uncovered (111) face of CoSi$_2$ with a terminal silicon–cobalt–silicon trilayer, surface Co atom (bonded to 7 Si, and to N of the adsorbate; 1.3 Å below the adsorbate-free surface's top heavy atom) beside intact adsorbed NO, surface concentration Γ = 0.91 nm⁻² / PBEsol ΔSCF on r2SCAN+rVV10 geometries (remark: its lab check passed, but had no case like this; its calibration, in a metal, may not carry over) / BE(Co 2p3/2) relative to the Fermi edge with single-line experimental calibration: 778.64 eV
clean (0001) surface of cobalt, surface Co atom (bonded to 9 Co, and to N of the adsorbate; level with the adsorbate-free surface's top heavy atom) beside intact adsorbed pyrrole, surface concentration Γ = 1.19 nm⁻² / PBEsol ΔSCF on r2SCAN+rVV10 geometries (remark: its lab check passed, but had no case like this; its calibration, in a metal, may not carry over; about the mean of a spin-split line) / BE(Co 2p3/2) relative to the Fermi edge with single-line experimental calibration: 778.23 eV